Simulation summary

tetragonal Al4C2SSe [No. 82] | DD-PBE0 | calculated energy gap: 2.41 eV
monoclinic Sn6SeTe5 [No. 12], on the lattice of Pb6SeTe5 | DFT-HSE06 | calculated energy gap: 0.39 eV
monoclinic K2LuGaO4 [No. 10], on the lattice of K2LuInO4 | DD-RSH-CAM | calculated energy gap: 5.30 eV
trigonal BaSrZn2Sn2 [No. 164] | vdW-DF3-opt2 | calculated energy gap: 0.00 eV
PdSb2 [Pnnm], +1.2% uniaxial strain along [010] | WC | calculated energy gap: 0.00 eV; vs experiment: unstrained PdSb2 (Pa-3): band gap 0 eV (a metal, no gap)
CdHgSeTe [Pm], +1.6% uniaxial strain along [001] | DFT-HSE06 | calculated energy gap: 0.49 eV
cubic ordered Zn0.75Cd0.25 [No. 221] | r²SCAN+rVV10+SOC | calculated energy gap: 0.00 eV
Mo2GaC [P-6m2] | DFT (LDA) | calculated energy gap: 0.00 eV; vs experiment: Mo2GaC (MAX phase): band gap 0 eV (a metal, no gap)
Ag2HgSnS2Se2 [Fmm2] | PBEsol0 | calculated energy gap: 1.11 eV
cubic CaFeO3 (calcium ferrate(IV)) [No. 221], on the lattice of BaFeO3 | PBEsol+DMFT | calculated energy gap: 0.00 eV
hexagonal ZnTe (zinc telluride) [No. 181], -0.8% uniaxial strain along [1-100] | DFT-HSE06 | calculated energy gap: 1.39 eV; vs experiment: unstrained ZnTe (F-43m): band gap 2.26 eV (bulk)
orthorhombic AlSe (aluminium monoselenide) [No. 58] | DFT-HSE06 | calculated energy gap: 2.34 eV
monoclinic ordered GaTe0.75Se0.25 [No. 6] | HISS+SOC | calculated energy gap: 0.88 eV
tetragonal NaLiSc2Te4 [No. 82], on the lattice of NaLiGa2Te4 | mBEEF | calculated energy gap: 2.28 eV
cubic NaLi3TiS4 [No. 215] | M08-SO | calculated energy gap: 6.14 eV
orthorhombic FrCs3Cl4 [No. 65] | N12 | calculated energy gap: 4.94 eV
tetragonal Sc2ZrGaN [No. 123] | r²SCAN+D3(BJ)-ATM | calculated energy gap: 0.00 eV
tetragonal CdTl2SiSe4 [No. 121] | DFT-r2SCAN | calculated energy gap: 1.15 eV
tetragonal BeMgSe2 [No. 115] | DFT (LDA) | calculated energy gap: 2.61 eV
hexagonal ScCd2 [No. 191], on the lattice of ScZn2 | DFT-HSE06 | calculated energy gap: 0.00 eV
triclinic GaB4As3PSb [No. 1] | DFT-PBEsol | calculated energy gap: 0.82 eV
monoclinic Cd2Ge2AsP3 [No. 5], -2% uniaxial strain along [100] | r²SCAN+rVV10 | calculated energy gap: 1.01 eV
rhombohedral CuZnSn2O6 [No. 146] | DFT-r2SCAN (remark: doubtful: the cell's symmetry or starting geometry may have kept it from a lower structure) | calculated energy gap: 0.00 eV
trigonal KAgPtF6 [No. 149] | DD-PBE0 | calculated energy gap: 6.86 eV
triclinic Ca4TiN4 [No. 2] | r²SCAN50 | calculated energy gap: 5.01 eV
tetragonal GeSi4C4Sn [No. 82] | DFT-HSE06 | calculated energy gap: 1.72 eV
CdI2-type silicon(IV) sulfide, +1% uniaxial strain along [11-20], other dimensions held | PBEsol+D3 | calculated energy gap: 1.26 eV
rhombohedral Li4SrP2 [No. 166] | SCAN0 | calculated energy gap: 2.56 eV
orthorhombic K2OsO2Br2Cl2 [No. 69] | RS-DDH | calculated energy gap: 4.74 eV
hexagonal ScInS2 [No. 194] | LC-ωPBE | calculated energy gap: 4.78 eV
Cu3As [P6322] | LDA (VWN) | calculated energy gap: 0.00 eV
NaIn2GaI4 [P2/m], -1.5% uniaxial strain along [001] | WC | calculated energy gap: 1.29 eV